Calculated properties

According to r²SCAN, Sr$_2$TaNO$_3$ [Cmcm, orthorhombic] (biaxially strained by -3.6% in the (010) plane, cell otherwise fixed) (remark: doubtful: two programs disagree under PBEsol) has an energy relative to the unstrained cell of 44.58 meV/atom.